compound	space group	system	method	remark	result	lab value
orthorhombic AgCuIn4	#66	Pd incorporated on the Cu sublattice (PdCu), 1 of 6 replaced	r2SCAN meta-GGA	doubtful	ΔE_sub -1.3 eV	-
monoclinic Au5Ga2Pb2	#12	-	r2SCAN meta-GGA	-	atomic volume 21 Å3/atom	-
monoclinic ordered Hf0.6Zr0.4S1.6Te0.4	#8	nanosheet, 1-layer	HSE06+D3	-	calculated smallest direct gap 0.783 eV	-
Mg2Y2Cu	C2/c	-	AM05	-	electronic density of states near the Fermi level (within about 0.4 eV) 0.888 states/eV per atom	-
trigonal PdNi2InSb(11-20) surface	#156	6.3 Å thin film	r2SCAN+rVV10	-	E_surf 1.4 J/m2	-
Mn2FeGa	-	film with its surfaces parallel to the (110) planes, roughly 8 Å in thickness, outermost Ga sites occupied by Al	PBEsol+DMFT	-	maximum long-time d-shell magnetic moment in the paramagnetic phase 3.203 μ_B; max. instantaneous d moment 3.426 μ_B	-
trigonal TiMoAlN	#164	neutral Al on the Ti site (AlTi), supercell size: 32 atoms, reference: pure elements	HSE06 hybrid DFT	doubtful: it includes the strain energy of another functional's geometry	E_form 2.1 eV	-
Y3Sb2Te	-	film with its surfaces parallel to the (10-10) planes, t_film ≈ 11 Å, surface ∥ parent {211}_cubic	HSE06 hybrid DFT	-	calculated bandgap energy 0.0 eV	-
monoclinic LaPtGe2	#11	neutral missing La atom (VLa), 32-atom supercell	HSE06 hybrid DFT	-	electronic density of states near the Fermi level (within about 0.4 eV) 0.343 states/eV per atom	-
rhombohedral ZrTaCo3Ni	#160	-	DFT (PBEsol)	-	formation enthalpy -0.3 eV/atom	-
Ag3Sn	P63/mmc	-	r2SCAN+rVV10	doubtful: it includes the strain energy of another functional's geometry	formation enthalpy 0.0 eV/atom	Ag3Sn (Pmmn): formation enthalpy -16.8 kJ/mol (298 K)
monoclinic ordered Sn0.1875Ge0.8125	#8	neutral missing Sn atom (VSn) (site 3 of 3), 48-atom supercell	DFT (PBEsol)	doubtful: a label or description may not fit the structure that was computed	electronic density of states near the Fermi level (within about 0.4 eV) 0.165 states/eV per atom	-
trigonal LaMnSbO6	#149	neutral Cu at an interstitial site (Cu_i), 27-atom supercell	DFT (PBEsol)	-	largest displacement of a host atom 0.167 Å	-
SnGe9	Cm	In substituting for Ge (site 4 of 5), 1 in 27	HSE06 hybrid DFT	-	ΔE_sub 0.7 eV	-
monoclinic ScCuSeS	#8	-	r2SCAN+D3(BJ)-ATM	-	calculated bandgap energy 1.0 eV	-
zinc-blende CdS	F-43m	Si substituting for S, 1 in 16	r2SCAN meta-GGA	-	cell spin magnetic moment 1.997 μ_B; maximum site-projected spin moment 0.366 μ_B	-
MnP-type nickel monosilicide	#62	neutral missing Si atom (VSi), 32-atom supercell	DFT (PBEsol)	-	electronic density of states near the Fermi level (within about 0.4 eV) 0.297 states/eV per atom	-
trigonal YGa3Al2(11-20) surface	#164	4.5 Å thin film	r2SCAN+SOC	doubtful	electronic density of states near the Fermi level (within about 0.2 eV) 0.578 states/eV per atom	-
tetragonal MgTa2Pd9	#123	neutral Ta on the Pd site (TaPd) (site 3 of 4), 24-atom supercell	r2SCAN+D3(BJ)	-	electronic density of states near the Fermi level (within about 0.4 eV) 0.362 states/eV per atom	-
RuIr3	Pm-3m	(111) surface, 8.8 Å film	HSE06 hybrid DFT	-	calculated bandgap energy 0.0 eV	-
orthorhombic CaMgSe2	#38	-	PET-MAD-S 1.6 (machine-learned potential)	-	formation enthalpy -1.8 eV/atom	-
ScTe	Fm-3m	-	DFT-LDA	-	electronic density of states near the Fermi level (within about 0.4 eV) 0.853 states/eV per atom	-
tetragonal CrTaF6	#123	-	DFT (PBEsol)	-	net magnetic moment μ 0.3 μ_B/atom	-
Zr2WMoC4	P2/m	neutral Mo vacancy, 32-atom cell, from the pure elements	HSE06 hybrid DFT	doubtful: it includes the strain energy of another functional's geometry	E_form 4.8 eV	-
orthorhombic SnGe2(1 1 0) surface	#74	11.9 Å film with H-terminated surfaces	DFT (PBEsol)	-	VBM depth below vacuum 4.5 eV	-
hexagonal Y166 (YMn6Sn6)	#191	Fe incorporated on the Mn sublattice (FeMn), 1 of 18 replaced	r2SCAN+rVV10	-	electronic density of states near the Fermi level (within about 0.4 eV) 0.624 states/eV per atom; spin polarisation in the vicinity of the Fermi level -40.20 %; cell spin magnetic moment 61.16 μ_B; maximum site-projected spin moment 3.811 μ_B	-
hexagonal SrGa5(11-20) surface	#191	6.8 Å thin film	r2SCAN meta-GGA	-	work function φ 3.6 eV	-
SrLaCoH6	F-43m	-	DFT (PBEsol)	-	electronic density of states near the Fermi level (within about 0.4 eV) 0.344 states/eV per atom; spin polarisation in the vicinity of the Fermi level 9.69 %; maximum site-projected spin moment 0.319 μ_B	-
Sc6Te2Se	C2/m	neutral Se interstitial, 27-atom cell, from the pure elements	DFT (PBEsol)	-	E_form -1.0 eV	-
monoclinic magnesium heptaboride (MgB7)	#12	O incorporated on the B sublattice (OB) (site 1 of 5), 1 of 56 replaced	r2SCAN meta-GGA	-	unit cell dimension a 10.09 Å; lattice parameter b 10.45 Å; lattice constant c 5.997 Å; atomic volume change ΔΩ/Ω0 0.957 %	-
Hf3CP	Cmcm	S substituting for C, 1 in 6	r2SCAN+SOC	-	electronic density of states near the Fermi level (within about 0.4 eV) 0.318 states/eV per atom	-
K2HfTeO6	Fm-3m	Ta substituting for Hf, 1 in 4	AM05	doubtful: it includes the strain energy of another functional's geometry	ΔE_sub 2.1 eV	-